Calculated properties

MGGAC run on InGaAlAs₃ (P3m1) finished: electron effective mass = 0.12 m_e
HSE06 run on stannite Cu₂HgSiTe₄ (I4̄2m), palladium-on-mercury substitution (Pd_Hg), on 1 of 4 sublattice sites finished: calculated widest gap near the Fermi level = 0.419 eV, calculated gap between filled and empty levels = 0.000 eV
PET-OMAD-S (machine-learned potential) run on ZrAlMoN₃(110) (I4mm), thickness t = 6.5 Å finished: surface energy = 1.27 J/m2
r2SCAN run on Pt₂NiAg, (112̄0)-oriented film, ≈8-Å-thick layer finished: calculated band gap = 0.00 eV
HSE06 run on Co₂Pt₅Ni₅ (C2/m), gallium-on-platinum substitution (Ga_Pt) (next to 8 Ni and 4 Pt), on 1 of 15 sublattice sites (remark: doubtful: the cells may be in different spin or electronic states, so their differences needn't come from the stated change) finished: substitution energy = -1.80 eV
AM05 run on Mg₄Ag₂InGaS₈ (Amm2) finished: volume = 23.1 Å³/atom
HSE06 run on Ca₂AgO₆I (R3) finished: calculated gap between filled and empty levels = 2.881 eV
r²SCAN+rVV10 run on Pb₄Hf₃TiO₁₂ (Pm), antimony-on-lead substitution (Sb_Pb) (site 3 of 3), on 1 of 8 sublattice sites finished: substitution energy = 1.99 eV
TASK run on Mg₃Cd₂HgTe₆ (Cm), neutral mercury antisite on the tellurium site (Hg_Te) (site 5 of 6), cell size N_atoms = 36 finished: calculated widest gap near the Fermi level = 1.732 eV, calculated gap between filled and empty levels = 1.732 eV
optB88-vdW run on IrPt(101̄1) (R3̄m), thickness t = 7.1 Å finished: work function = 5.42 eV
HSE06 run on ZrRh₅Si (P4/mmm), palladium-on-rhodium substitution (Pd_Rh) (11-fold site), on 1 of 20 sublattice sites finished: density of states within about 0.4 eV of the Fermi level = 0.535 states/eV per atom
PBEsol run on Hf₃Ge₂ (P4/mbm), cobalt-on-hafnium substitution (Co_Hf) (4-fold site), on 1 of 18 sublattice sites finished: substitution energy = 1.79 eV
HSE06 run on KBi₂SbO₆ (R3), arsenic-on-antimony substitution (As_Sb), on 1 of 4 sublattice sites finished: mean distance from the doped site to its 6 nearest neighbours = 1.869 Å
rMS-RPBEl run on TaIr₂Ga(100) (I4/mmm), thickness t = 4.0 Å finished: density of states within about 0.2 eV of the Fermi level = 0.926 states/eV per atom
PBEsol+SOC run on MgCoO₃ (R3̄) finished: largest spin moment on one atom = 0.706 μB, largest orbital moment on one atom, in size = 0.071 μB
r²SCAN+rVV10 run on BaLaNiBiO₆ (Cm), molybdenum-on-bismuth substitution (Mo_Bi), on 1 of 4 sublattice sites (remark: doubtful: the cells may be in different spin or electronic states, so their differences needn't come from the stated change) finished: substitution energy = -6.12 eV